Calculated properties

Calculations on an added helium atom in amorphous Ti35Al15N50 (in one cell, at the most stable site, with nearby atoms Al 2.43, Al 2.53, N 2.63, Ti 2.70, N 2.72, Al 2.73, N 2.75, Ti 3.40 Å away) with DFT-r2SCAN (remark: a most stable site has a host atom moved to another place, and a lower one may have been missed; a learned potential made the glass) yield a q_Bader(He) of -0.06 e, a rough estimate of the partial volume of helium of 1.4 Å3 and a maximum atomic displacement in the host (occurring for N) of 2.88 angstrom. With r²SCAN+rVV10, we obtain for one He atom in a-SiOₓ (x = 1.5, Si44O66 model) (at one cell's bottleneck, in a ring of 7 Si and 5 O atoms, centred 2.28 Å from the nearest atom of the undisturbed glass, closest contact He to O 2.38 Å, at the transition state) (remark: the glass is a bond-switching model) a q_Bader(He) of -0.02 e, a maximum displacement magnitude among the glass matrix atoms of 0.22 angstrom and a glass strain energy of 0.03 eV. With r²SCAN+rVV10, we obtain for one He atom in amorphous Y2O3 (at one cell's lowest site, centred 2.25 Å from the nearest atom of the undisturbed glass, closest contact He to Y 2.32 Å, at rest) (remark: a learned potential made the glass) a q_Bader(He) of -0.04 e, a maximum displacement magnitude among the glass matrix atoms of 0.27 angstrom and a glass strain energy of 0.04 eV. With DFT-r2SCAN, we obtain for He migration by the interstitial mechanism in WSi2 (I4/mmm) (at the highest saddle for diffusion in three dimensions, He next to 1 W) a He Bader charge of -0.17 e and a Bader atomic volume of helium of 3.1 Å3. Calculations on He migration by the interstitial mechanism in Ti2AlC (P63/mmc) (at the highest saddle for diffusion within the (001) plane, He next to 1 Ti and 2 Al) with DFT-r2SCAN yield a He Bader charge of -0.19 e and a Bader atomic volume of helium of 5.1 Å3. Calculations on one He atom in borosilicate glass with four B to 15 Si (modelled as Si30B8O72) (at one cell's bottleneck, in a ring of 8 Si and 8 O atoms, centred 2.14 Å from the nearest atom of the undisturbed glass, closest contact He to O 2.36 Å, at the transition state) with r²SCAN+rVV10 (remark: the glass is a bond-switching model) yield a q_Bader(He) of -0.02 e, a maximum displacement magnitude among the glass matrix atoms of 0.23 angstrom and a glass strain energy of 0.06 eV.